According to HSE06, a substitutional Os impurity at the Ga site in zinc-blende gallium(III) arsenide [#216] (charge 0, spin 1/2, about C3v symmetry, nucleus: As with 1 Os at 2.40 Å and 3 Ga at 2.46 Å, 2.4 Å from the atom with the most spin) (remark: sensitive to the k-mesh; the isotropic part lacks core polarization; in a test radical the isotropic part was over 25% off the all-electron value) has an isotropic ⁷⁵As hyperfine coupling a of 129 MHz and an axial ⁷⁵As hyperfine coupling b (A∥ = a + 2b) of 19.8 MHz.